titanium arsenide (space group #187), -2% equibiaxial strain in (0001) by PBEsol => lowest Γ-point phonon frequency excluding acoustic modes (imaginary reported as negative) 258.7 cm-1
Co₂SiGe₂ (space group #164) by SevenNet-l3i5 (machine-learned potential) => lowest Γ-point phonon frequency excluding acoustic modes (imaginary reported as negative) 109.3 cm-1
Al5C3N (space group P63mc), +2% biaxial strain in the (0001) plane, other dimensions held by r2SCAN => lowest Γ-point phonon frequency excluding acoustic modes (imaginary reported as negative) 83.88 cm-1, mean high-frequency relative permittivity 6.623, directionally averaged long-wavelength refractive index 2.574
ordered Ge₀.₃₇₅Si₀.₆₂₅ (space group #160) by r2SCAN => lowest Γ-point phonon frequency excluding acoustic modes (imaginary reported as negative) 64.32 cm-1